Computed values

BeCuTe2 (space group R3m) by optB86b-vdW → density 5.75 g/cm³, energy above competing phases 47 meV/atom, states at Fermi level 0.43 per eV per atom
VO (space group Pmmn) by r²SCAN → density 5.72 g/cm³, energy above competing phases 35 meV/atom, cohesive energy 5.98 eV/atom; vs measured: VO (cubic, Fm-3m): cohesive energy = 6.1555 eV per atom (0 K); VO (rock-salt, Fm-3m): density = 5.758 g/cm³ (287 K)
Al4Ga2O9 (space group P-3c1) by r²SCAN → density 4.88 g/cm³, energy above competing phases 14 meV/atom, cohesive energy 5.93 eV/atom
BeGeTi (space group P63/mmc) by r²SCAN → density 5.40 g/cm³, energy above competing phases 26 meV/atom, cohesive energy 4.58 eV/atom, states at Fermi level 0.22 per eV per atom
Hg3ZnF4 (space group R-3) by r2SCAN+rVV10 → density 7.40 g/cm³, energy above competing phases 177 meV/atom, cohesive energy 2.43 eV/atom
CNbTa (space group Pnma) by r²SCAN → density 11.37 g/cm³, energy above competing phases -10 meV/atom, cohesive energy 7.99 eV/atom, states at Fermi level 0.19 per eV per atom
AsO7VZn2 (space group P-3), no spin by r2SCAN+rVV10 → density 4.86 g/cm³, cohesive energy 4.68 eV/atom
B12Ba8S7 (space group P4/mmm) by r2SCAN+rVV10 → density 4.33 g/cm³, energy above competing phases 26 meV/atom, cohesive energy 5.65 eV/atom
Se3Te6TlZn8 (space group P1) by r2SCAN+rVV10 → density 5.88 g/cm³, energy above competing phases 65 meV/atom, cohesive energy 2.70 eV/atom
F2V (space group I4/m) by r2SCAN+U → density 3.22 g/cm³, energy above competing phases 64 meV/atom; vs measured: F2V (P42/mnm): density = 3.96 g/cm³ (293 K)
Al5As3Se3 (space group Cm) by r2SCAN+rVV10 → density 3.80 g/cm³, energy above competing phases 21 meV/atom, cohesive energy 4.04 eV/atom
BeMnMoNb3Si2 (space group C2/m) by r²SCAN → density 7.14 g/cm³, energy above competing phases 72 meV/atom, cohesive energy 5.64 eV/atom, states at Fermi level 0.40 per eV per atom
Cs6Cu12ScTi2Mo2ReTe8Se12S4 (space group C2) by r²SCAN → density 4.54 g/cm³, energy above competing phases 104 meV/atom, cohesive energy 3.70 eV/atom
Ni3SbSn (space group P-6m2) by r²SCAN → density 9.05 g/cm³, energy above competing phases 60 meV/atom, cohesive energy 4.10 eV/atom, states at Fermi level 0.48 per eV per atom
Ag3PSe4 (space group Pmn21) by r²SCAN → density 5.71 g/cm³, energy above competing phases 2 meV/atom, cohesive energy 2.92 eV/atom
CoRh2Zn (space group P4/mmm) by r²SCAN → density 10.40 g/cm³, energy above competing phases 18 meV/atom, cohesive energy 4.48 eV/atom, states at Fermi level 0.64 per eV per atom
CaNiZn2 (space group Cmcm) by r²SCAN → density 5.31 g/cm³, energy above competing phases 23 meV/atom, cohesive energy 2.69 eV/atom, states at Fermi level 0.54 per eV per atom
Ta4Pt5Sn4Ge (space group I-4) by r²SCAN → density 12.66 g/cm³, energy above competing phases 36 meV/atom, cohesive energy 6.01 eV/atom
ZrSiSb (space group I4/mmm) by r²SCAN → density 6.54 g/cm³, energy above competing phases 70 meV/atom, cohesive energy 4.89 eV/atom, states at Fermi level 0.38 per eV per atom
Ge3MgO9Ti (space group P-1) by r²SCAN → density 5.28 g/cm³, energy above competing phases 39 meV/atom, cohesive energy 5.41 eV/atom
AlBe4Co (space group F-43m) by r²SCAN → density 3.87 g/cm³, energy above competing phases -139 meV/atom, cohesive energy 4.25 eV/atom
Ba4BiSe3 (space group Pm-3m) by r2SCAN+rVV10 → density 5.38 g/cm³, energy above competing phases 143 meV/atom, cohesive energy 4.37 eV/atom, states at Fermi level 0.36 per eV per atom
Bi2O5Sr2 (space group P-3) by r2SCAN+rVV10 → density 6.07 g/cm³, energy above competing phases 118 meV/atom, cohesive energy 4.64 eV/atom; vs measured: Bi2O5Sr2 (phase not stated): density = 6.628 g/cm³ (from XRD lattice parameters)
AcAtCr15O64Sr15 (space group P-4) by r²SCAN → density 4.37 g/cm³, energy above competing phases 32 meV/atom
GaS2 (space group Pmm2) by optB86b-vdW → density 2.95 g/cm³
Fe5Ga2Si (space group I4/mmm) by r²SCAN → density 7.58 g/cm³, energy above competing phases 46 meV/atom, cohesive energy 4.33 eV/atom, states at Fermi level 0.54 per eV per atom
C3O2Ti5 (space group C2/m) by r²SCAN → density 5.10 g/cm³, energy above competing phases -2 meV/atom, cohesive energy 6.98 eV/atom, states at Fermi level 0.34 per eV per atom
HfMgN3Sc (space group P3112) by r²SCAN → density 7.14 g/cm³, energy above competing phases 2 meV/atom, cohesive energy 6.26 eV/atom
Be6Ge5P12Pb (space group P1) by r²SCAN → density 3.83 g/cm³, energy above competing phases 44 meV/atom, cohesive energy 3.86 eV/atom
C2CaOZr2 (space group P4/nmm) by r²SCAN → density 5.45 g/cm³, energy above competing phases 81 meV/atom, cohesive energy 6.91 eV/atom, states at Fermi level 0.10 per eV per atom
AsO (space group P3m1) by r2SCAN+rVV10 → density 3.35 g/cm³, energy above competing phases 72 meV/atom, cohesive energy 3.97 eV/atom
α-NaO5PTi by r²SCAN → density 3.35 g/cm³, energy above competing phases -17 meV/atom, cohesive energy 5.73 eV/atom